We ran r2SCAN on Sr₂FeCrAsO₃ [P4/nmm, #129] (T/K = 600) and found that its frequency below which heat is carried (50%) is 60 cm-1 and its frequency below which heat is carried (90%) is 246 cm-1.